Calculated properties

We ran r2SCAN+rVV10 on 1L-MoSSe (S side down) supported on PdTe<sub>2</sub> and found that its unrelaxed work of separation is 0.293 J/m², its spacing is 3.379 Å, its work function of the contact is 4.800 eV and its change of vacuum level on adding the sheet is -0.599 eV.

When P63/mmc Ti2AlN(10-10) on P63/mmc Hf(10-10) is calculated with r2SCAN+rVV10, the work of separation is 2.67 J/m², the shortest distance across is 2.23 Å and the contact potential is 0.09 eV.

We ran r2SCAN+rVV10 on CuGaSe<sub>2</sub>(110) with a PbTi<sub>3</sub>O<sub>7</sub>(100) overlayer and found that its work of separation is 0.77 J/m², its shortest distance across is 1.83 Å and its interface dipole is -0.61 eV.

When Sr<sub>3</sub>SiO<sub>5</sub>(101) with a MgO(100) overlayer is calculated with r2SCAN+rVV10, the work of separation is 0.96 J/m², the shortest distance across is 2.00 Å and the interface dipole is 0.22 eV.

When Ta(110) on LiTaO3(10−10) (lithium niobate structure) is calculated with r2SCAN+rVV10 (remark: this method failed a lab check: a work of adhesion's change between two substrates), the work of separation is 2.23 J/m², the work of adhesion (at most twice the metal's surface energy) is 2.23 J/m² and the contact angle is 103 degrees.

We ran r2SCAN+rVV10 on P63/mmc Cr2AlC(10-10) on Pnma NiGe(101) and found that its work of separation is 2.18 J/m², its shortest distance across is 2.16 Å and its contact potential is -0.53 eV.

We ran r2SCAN+rVV10 with HSE06 band edges on a bilayer with WTeS on top of WSe<sub>2</sub> (remark: this method failed a lab check: barrier for holes) and found that its hole barrier from the lower sheet into the upper is 0.768 eV.

When BeS(110) with a MnPd(110) overlayer is calculated with r2SCAN+rVV10 (remark: this method failed a lab check: work of separation), the work of separation is 1.16 J/m².

When Nb<sub>3</sub>Au<sub>2</sub>/AlSb(001) is calculated with r2SCAN with HSE06 band edges (remark: this method failed its lab check), the electron barrier is 1.02 eV and the hole barrier is 0.55 eV.

We ran r2SCAN+rVV10 on Ca<sub>3</sub>PN(110) with a ScPt(110) overlayer and found that its shortest distance across is 2.04 Å and its interface dipole is 2.43 eV.

We ran r²SCAN on a largely disordered AlBa gate electrode on amorphous ZrO<sub>2</sub>, with 2 O/nm² at the interface (remark: a learned potential made the glass) and found that its work function of the parted electrode is 2.527 eV and its unrelaxed work of separation is 2.920 J/m².

When Pt<sub>3</sub>Si/Ge(111) is calculated with r²SCAN, the interface energy is -0.10 J/m².

When PdCu on Si(110) is calculated with r2SCAN with HSE06 band edges (remark: this method failed its lab check), the electron barrier is 0.59 eV and the hole barrier is 0.53 eV.

We ran r2SCAN+rVV10 on Ge<sub>2</sub>Sb<sub>2</sub>Te<sub>5</sub>(0001) with an Yb(111) overlayer and found that its shortest distance across is 2.99 Å and its interface dipole is -1.13 eV.

We ran r2SCAN+rVV10 on a film of TiAl(101) on BaF<sub>2</sub>(110) (remark: this method failed a lab check: a work of adhesion's change between two substrates) and found that its work of separation is 0.66 J/m², its work of adhesion (at most twice the metal's surface energy) is 0.66 J/m² and its contact angle is 133 degrees.

When Na0.5Ag0.5Ta0.5Sb0.5O3/KTaO3 on SrTiO3(001) is calculated with a dielectric-dependent hybrid + spin-orbit coupling, the hole barrier from the first layer into the second is 0.396 eV, the calculated first layer's gap is 4.246 eV and the calculated second layer's gap is 3.854 eV.

When Ge<sub>2</sub>Sb<sub>2</sub>Te<sub>5</sub>(0001) with a NiSi<sub>2</sub>(111) overlayer is calculated with r2SCAN+rVV10 (remark: this method failed a lab check: work of separation), the work of separation is 0.54 J/m².

When SrHfO3/BaSnO3 on PbHfO3(001) is calculated with a dielectric-dependent hybrid + spin-orbit coupling (remark: this method failed a lab check: barrier for electrons), the electron barrier from the first layer into the second is -3.334 eV.

We ran r2SCAN+rVV10 on I4/mmm Gd2BiO2(101) on R-3c TeO3(11-20) and found that its shortest distance across is 2.05 Å and its interface dipole is -4.44 eV.

We ran r2SCAN with HSE06 band edges on MoNi<sub>3</sub>/In<sub>2</sub>AsP(110) (remark: this method failed its lab check) and found that its electron barrier is -0.17 eV and its hole barrier is 0.92 eV.

We ran r2SCAN+rVV10 on a film of Ni(001) on ZnF<sub>2</sub>(100) (remark: this method failed a lab check: a work of adhesion's change between two substrates) and found that its work of separation is 1.14 J/m², its work of adhesion (at most twice the metal's surface energy) is 1.14 J/m² and its contact angle is 127 degrees.

When the junction between Ge and SiSn (Sn fraction 0.0625), pseudomorphic on Si(110) is calculated with HSE06 + spin-orbit coupling, the electron barrier from the first layer into the second is -0.211 eV, the hole barrier from the first layer into the second is 0.816 eV, the calculated first layer's gap is 0.173 eV and the calculated second layer's gap is 0.778 eV.

We ran r2SCAN+rVV10 with HSE06 band edges on a ScS(100) contact to CaGeN<sub>2</sub>(110) (remark: this method failed a lab check: a barrier's change between two metals on one substrate) and found that its electron barrier is 1.29 eV and its hole barrier is 2.72 eV.

When CaO(100) with a PdCoO<sub>2</sub>(0001) overlayer is calculated with r2SCAN+rVV10, the shortest distance across is 2.22 Å and the interface dipole is 2.61 eV.

We ran r2SCAN+rVV10 with HSE06 band edges on a ScAl<sub>3</sub>(100) contact to BaCu<sub>2</sub>S<sub>2</sub>(100) (remark: this method failed a lab check: a barrier's change between two metals on one substrate) and found that its electron barrier is 1.19 eV and its hole barrier is 0.84 eV.

We ran r2SCAN+rVV10 on R32 Ni3S2(10-11) on Fd-3m LaMg2(100) and found that its work of separation is 2.82 J/m², its shortest distance across is 2.40 Å and its contact potential is 1.78 eV.

We ran r²SCAN on V<sub>3</sub>Si/3C-SiC(100) and found that its interface energy is 2.04 J/m².

When a crystalline Hf<sub>3</sub>VC<sub>4</sub> gate electrode on amorphous Al<sub>2</sub>O<sub>3</sub>, with 7 O/nm² at the interface is calculated with r²SCAN (remark: a learned potential made the glass), the work function of the parted electrode is 4.882 eV.

We ran r2SCAN+rVV10 with HSE06 band edges on Pnma SrHfO3(001) on P-4m2 Ga2AsP(100) [zincblende (110)] and found that its valence offset (film less substrate) is -3.46 eV and its conduction offset (film less substrate) is 0.52 eV.

When the amorphous TbYO<sub>3</sub>/GaN interface is calculated with r2SCAN with hybrid band edges (remark: a learned potential made the glass; 4f levels left out), the hole barrier is 1.069 eV.

When P4/mmm BaNb4O6(100) on Pna21 BiInO3(110) is calculated with r2SCAN+rVV10 (remark: this method failed a lab check: work of separation), the work of separation is 2.37 J/m².

When the junction between InGaP (In fraction 0.4375) and InGaAs (In fraction 0.0625), pseudomorphic on GaAs(001) is calculated with HSE06 + spin-orbit coupling, the electron barrier from the first layer into the second is -0.271 eV, the hole barrier from the first layer into the second is -0.493 eV, the calculated first layer's gap is 1.955 eV and the calculated second layer's gap is 1.191 eV.